{"formula": "C₄H₂₁NO₆", "sg": "P2₁/m, No. 11", "xc": "r2SCAN+rVV10", "electrons per atom (filled shells, C 2p)": 3.0, "band centre from the valence band top (filled shells, C 2p) [eV]": -4.20, "electrons per atom (filled shells, H 1s)": 0.5, "band centre from the valence band top (filled shells, H 1s) [eV]": -5.79, "electrons per atom (filled shells, O 2p)": 5.0, "band centre from the valence band top (filled shells, O 2p) [eV]": -4.02}
{"formula": "Rb₂TlYF₆", "sg": "P2₁/c, No. 14", "xc": "r2SCAN", "electrons per atom (filled shells, Rb 4p)": 6.0, "band centre from the valence band top (filled shells, Rb 4p) [eV]": -8.37, "electrons per atom (filled shells, Tl 6s)": 1.9, "band centre from the valence band top (filled shells, Tl 6s) [eV]": -1.88, "electrons per atom (filled shells, Tl 6p)": 0.4, "band centre from the valence band top (filled shells, Tl 6p) [eV]": -2.82}
{"formula": "Sc4Zr2Ga3N3", "sg": "C2/c", "xc": "r2SCAN", "electrons per atom (filled shells, Sc 3d)": 1.7, "band centre from the Fermi level (filled shells, Sc 3d) [eV]": -2.32, "electrons per atom (filled shells, Zr 4d)": 2.7, "band centre from the Fermi level (filled shells, Zr 4d) [eV]": -2.59, "electrons per atom (filled shells, Ga 4s)": 1.3, "band centre from the Fermi level (filled shells, Ga 4s) [eV]": -5.69}
{"formula": "C13H10Cl2N2O", "sg": "C2/c", "xc": "r2SCAN+rVV10", "electrons per atom (filled shells, C 2p)": 2.7, "band centre from the valence band top (filled shells, C 2p) [eV]": -5.08, "electrons per atom (filled shells, H 1s)": 0.7, "band centre from the valence band top (filled shells, H 1s) [eV]": -6.42, "electrons per atom (filled shells, O 2p)": 4.7, "band centre from the valence band top (filled shells, O 2p) [eV]": -3.55}
{"formula": "MgGa₄Al₃", "sg": "Pmma, No. 51", "xc": "r2SCAN", "electrons per atom (filled shells, Ga 4s)": 1.2, "band centre from the Fermi level (filled shells, Ga 4s) [eV]": -5.71, "electrons per atom (filled shells, Ga 4p)": 2.2, "band centre from the Fermi level (filled shells, Ga 4p) [eV]": -4.14, "electrons per atom (filled shells, Al 3p)": 1.9, "band centre from the Fermi level (filled shells, Al 3p) [eV]": -4.72}
{"formula": "Ba₂Ru₂Ge₂C", "sg": "C2/m, No. 12", "xc": "r2SCAN", "electrons per atom (filled shells, Ba 5p)": 6.0, "band centre from the Fermi level (filled shells, Ba 5p) [eV]": -13.56, "electrons per atom (filled shells, Ru 4d)": 7.4, "band centre from the Fermi level (filled shells, Ru 4d) [eV]": -2.67, "electrons per atom (filled shells, Ge 4s)": 1.6, "band centre from the Fermi level (filled shells, Ge 4s) [eV]": -8.51}
{"formula": "Ba₄MnSb₄", "sg": "P4₂/nmc, No. 137", "xc": "r2SCAN+rVV10", "electrons per atom (filled shells, Ba 5p)": 6.0, "band centre from the Fermi level (filled shells, Ba 5p) [eV]": -13.27, "electrons per atom (filled shells, Mn 3d)": 5.5, "band centre from the Fermi level (filled shells, Mn 3d) [eV]": -2.93, "electrons per atom (filled shells, Sb 5s)": 1.8, "band centre from the Fermi level (filled shells, Sb 5s) [eV]": -8.14}
{"formula": "CoRuP", "sg": "F-43m", "xc": "r2SCAN", "electrons per atom (filled shells, Co 3d)": 7.9, "band centre from the Fermi level (filled shells, Co 3d) [eV]": -1.55, "electrons per atom (filled shells, Ru 4d)": 7.3, "band centre from the Fermi level (filled shells, Ru 4d) [eV]": -2.87, "electrons per atom (filled shells, P 3p)": 3.5, "band centre from the Fermi level (filled shells, P 3p) [eV]": -5.57}
{"formula": "Bi₂SnSe₄", "sg": "R3̄m, No. 166", "xc": "r2SCAN+rVV10", "electrons per atom (filled shells, Bi 6s)": 2.0, "band centre from the valence band top (filled shells, Bi 6s) [eV]": -10.60, "electrons per atom (filled shells, Bi 6p)": 2.4, "electrons per atom (filled shells, Sn 5s)": 1.9, "band centre from the valence band top (filled shells, Sn 5s) [eV]": -5.64, "electrons per atom (filled shells, Sn 5p)": 1.7}
{"formula": "Pd₁₄PtBi", "sg": "Amm2, No. 38", "xc": "r2SCAN", "electrons per atom (filled shells, Pd 4d)": 9.3, "band centre from the Fermi level (filled shells, Pd 4d) [eV]": -2.48, "electrons per atom (filled shells, Pt 5d)": 9.0, "band centre from the Fermi level (filled shells, Pt 5d) [eV]": -2.99, "electrons per atom (filled shells, Bi 6s)": 1.7, "band centre from the Fermi level (filled shells, Bi 6s) [eV]": -11.53}
{"formula": "Rb₂TbTmTe₄", "sg": "P2/m, No. 10", "xc": "r2SCAN+rVV10", "electrons per atom (filled shells, Rb 4p)": 6.0, "band centre from the valence band top (filled shells, Rb 4p) [eV]": -11.25, "electrons per atom (filled shells, Tb 5d)": 1.8, "electrons per atom (filled shells, Tm 5d)": 1.8, "electrons per atom (filled shells, Te 5s)": 1.7, "band centre from the valence band top (filled shells, Te 5s) [eV]": -10.12}
{"formula": "Ti₆ON₅", "sg": "C2/m, No. 12", "xc": "r2SCAN", "electrons per atom (filled shells, Ti 3d)": 2.5, "band centre from the Fermi level (filled shells, Ti 3d) [eV]": -3.98, "electrons per atom (filled shells, O 2p)": 5.0, "band centre from the Fermi level (filled shells, O 2p) [eV]": -6.81, "electrons per atom (filled shells, N 2p)": 4.2, "band centre from the Fermi level (filled shells, N 2p) [eV]": -5.76}
{"formula": "La₄Bi₂PS", "sg": "Imma, No. 74", "xc": "r2SCAN+rVV10", "electrons per atom (filled shells, La 5d)": 2.0, "electrons per atom (filled shells, La 4f)": 0.2, "band centre from the Fermi level (filled shells, La 4f) [eV]": -1.82, "electrons per atom (filled shells, Bi 6s)": 1.5, "band centre from the Fermi level (filled shells, Bi 6s) [eV]": -10.51, "electrons per atom (filled shells, Bi 6p)": 3.6}
{"formula": "MgRh₅Zn₆", "sg": "Immm, No. 71", "xc": "r2SCAN", "electrons per atom (filled shells, Rh 4d)": 8.8, "band centre from the Fermi level (filled shells, Rh 4d) [eV]": -2.07, "electrons per atom (filled shells, Zn 3d)": 10, "band centre from the Fermi level (filled shells, Zn 3d) [eV]": -7.00}
{"formula": "V4Mn2Ga3C3", "sg": "C2/c", "xc": "r2SCAN", "electrons per atom (filled shells, Ga 4p)": 2.3, "band centre from the Fermi level (filled shells, Ga 4p) [eV]": -3.73, "electrons per atom (filled shells, C 2p)": 3.3, "band centre from the Fermi level (filled shells, C 2p) [eV]": -4.77}
{"formula": "C15H11MnN12", "sg": "P-1", "xc": "r2SCAN+rVV10", "electrons per atom (filled shells, H 1s)": 0.6, "band centre from the valence band top (filled shells, H 1s) [eV]": -6.81}
{"formula": "LaYScZn", "sg": "P4mm, No. 99", "xc": "r2SCAN", "electrons per atom (filled shells, La 5d)": 2.7, "band centre from the Fermi level (filled shells, La 5d) [eV]": -0.97, "electrons per atom (filled shells, La 4f)": 0.1, "band centre from the Fermi level (filled shells, La 4f) [eV]": -0.55, "electrons per atom (filled shells, Y 4d)": 2.2, "band centre from the Fermi level (filled shells, Y 4d) [eV]": -1.27}
{"formula": "BaSr₂VF₈", "sg": "P2/m, No. 10", "xc": "r2SCAN+U", "electrons per atom (filled shells, Ba 5p)": 5.9, "band centre from the valence band top (filled shells, Ba 5p) [eV]": -12.94, "electrons per atom (filled shells, V 3d)": 3.3, "band centre from the valence band top (filled shells, V 3d) [eV]": -0.67, "electrons per atom (filled shells, F 2p)": 5.7, "band centre from the valence band top (filled shells, F 2p) [eV]": -5.69}
{"formula": "Ir5In6", "sg": "Immm", "xc": "r2SCAN", "electrons per atom (filled shells, Ir 5d)": 8.2, "band centre from the Fermi level (filled shells, Ir 5d) [eV]": -2.73, "electrons per atom (filled shells, In 5s)": 1.0, "band centre from the Fermi level (filled shells, In 5s) [eV]": -7.04, "electrons per atom (filled shells, In 5p)": 2.1, "band centre from the Fermi level (filled shells, In 5p) [eV]": -4.45}
{"formula": "Zr₅MoZn₄", "sg": "P4/mmm, No. 123", "xc": "r2SCAN", "electrons per atom (filled shells, Zr 4d)": 3.4, "band centre from the Fermi level (filled shells, Zr 4d) [eV]": -1.62, "electrons per atom (filled shells, Mo 4d)": 5.5, "band centre from the Fermi level (filled shells, Mo 4d) [eV]": -1.51, "electrons per atom (filled shells, Zn 3d)": 9.9, "band centre from the Fermi level (filled shells, Zn 3d) [eV]": -7.18}
{"formula": "RbCuAl(PO4)2", "sg": "P21/c", "xc": "r2SCAN+U", "electrons per atom (filled shells, Rb 4p)": 6.0, "band centre from the valence band top (filled shells, Rb 4p) [eV]": -8.36, "electrons per atom (filled shells, Cu 3d)": 9.2, "band centre from the valence band top (filled shells, Cu 3d) [eV]": -3.07, "electrons per atom (filled shells, Al 3p)": 0.7, "band centre from the valence band top (filled shells, Al 3p) [eV]": -5.42}
{"formula": "C₆H₈Cl₂N₄O₈", "sg": "P2₁/c, No. 14", "xc": "r2SCAN+rVV10", "electrons per atom (filled shells, C 2p)": 2.8, "band centre from the valence band top (filled shells, C 2p) [eV]": -5.11, "electrons per atom (filled shells, H 1s)": 0.6, "band centre from the valence band top (filled shells, H 1s) [eV]": -7.71, "electrons per atom (filled shells, O 2p)": 4.7, "band centre from the valence band top (filled shells, O 2p) [eV]": -3.20}
{"formula": "LaCeCu₂Bi₂Sb₂", "sg": "P4mm, No. 99", "xc": "r2SCAN+rVV10", "electrons per atom (filled shells, Sb 5s)": 1.6, "band centre from the Fermi level (filled shells, Sb 5s) [eV]": -9.79, "electrons per atom (filled shells, Sb 5p)": 3.8, "band centre from the Fermi level (filled shells, Sb 5p) [eV]": -3.06}
{"formula": "Y₂CoGe₄", "sg": "Amm2, No. 38", "xc": "r2SCAN", "electrons per atom (filled shells, Ge 4p)": 2.8, "band centre from the Fermi level (filled shells, Ge 4p) [eV]": -3.07}
{"formula": "Sn₆SbTe₃Se₂", "sg": "C2/m, No. 12", "xc": "r2SCAN+rVV10", "electrons per atom (filled shells, Sn 5s)": 1.8, "band centre from the Fermi level (filled shells, Sn 5s) [eV]": -6.30, "electrons per atom (filled shells, Sn 5p)": 2.0, "electrons per atom (filled shells, Sb 5s)": 1.6, "band centre from the Fermi level (filled shells, Sb 5s) [eV]": -9.30, "electrons per atom (filled shells, Sb 5p)": 3.5}
{"formula": "Mg₁₄ZnAlO₁₆", "sg": "Pmmm, No. 47", "xc": "r2SCAN", "electrons per atom (filled shells, Zn 3d)": 10, "band centre from the Fermi level (filled shells, Zn 3d) [eV]": -9.21, "electrons per atom (filled shells, Al 3p)": 0.7, "band centre from the Fermi level (filled shells, Al 3p) [eV]": -9.35, "electrons per atom (filled shells, O 2p)": 5.5, "band centre from the Fermi level (filled shells, O 2p) [eV]": -7.53}
{"formula": "LaTiGe", "sg": "P4/nmm, No. 129", "xc": "r2SCAN", "electrons per atom (filled shells, Ge 4s)": 1.4, "band centre from the Fermi level (filled shells, Ge 4s) [eV]": -8.30, "electrons per atom (filled shells, Ge 4p)": 3.2, "band centre from the Fermi level (filled shells, Ge 4p) [eV]": -2.16}
{"formula": "Y₂Pd₄AlSi₃", "sg": "P4̄m2, No. 115", "xc": "r2SCAN", "electrons per atom (filled shells, Y 4d)": 2.0, "band centre from the Fermi level (filled shells, Y 4d) [eV]": -2.50, "electrons per atom (filled shells, Pd 4d)": 9.2, "band centre from the Fermi level (filled shells, Pd 4d) [eV]": -4.12, "electrons per atom (filled shells, Al 3p)": 2.2, "band centre from the Fermi level (filled shells, Al 3p) [eV]": -3.49}
{"formula": "Ti4MoIn3", "sg": "P4/mmm", "xc": "r2SCAN", "electrons per atom (filled shells, Ti 3d)": 2.9, "band centre from the Fermi level (filled shells, Ti 3d) [eV]": -1.50, "electrons per atom (filled shells, Mo 4d)": 5.5, "band centre from the Fermi level (filled shells, Mo 4d) [eV]": -2.01, "electrons per atom (filled shells, In 5s)": 1.1, "band centre from the Fermi level (filled shells, In 5s) [eV]": -6.31}
{"formula": "SrIn₂As₂O₇", "sg": "R32, No. 155", "xc": "r2SCAN", "electrons per atom (filled shells, In 5s)": 0.6, "band centre from the valence band top (filled shells, In 5s) [eV]": -5.26, "electrons per atom (filled shells, In 5p)": 0.8, "band centre from the valence band top (filled shells, In 5p) [eV]": -3.14, "electrons per atom (filled shells, As 4s)": 1.3, "band centre from the valence band top (filled shells, As 4s) [eV]": -6.75}
{"formula": "BaLaCuSe₃", "sg": "Pnma, No. 62", "xc": "r2SCAN+rVV10", "electrons per atom (filled shells, Ba 5p)": 6.0, "band centre from the valence band top (filled shells, Ba 5p) [eV]": -12.94, "electrons per atom (filled shells, La 5d)": 1.8, "electrons per atom (filled shells, La 4f)": 0.2, "band centre from the valence band top (filled shells, La 4f) [eV]": -1.61, "electrons per atom (filled shells, Cu 3d)": 9.8}
{"formula": "Ba₄AuI₂Cl", "sg": "P2/m, No. 10", "xc": "r2SCAN+rVV10", "electrons per atom (filled shells, Ba 5p)": 6.0, "band centre from the Fermi level (filled shells, Ba 5p) [eV]": -14.76, "electrons per atom (filled shells, Au 5d)": 9.8, "band centre from the Fermi level (filled shells, Au 5d) [eV]": -4.71, "electrons per atom (filled shells, I 5p)": 5.7, "band centre from the Fermi level (filled shells, I 5p) [eV]": -5.30}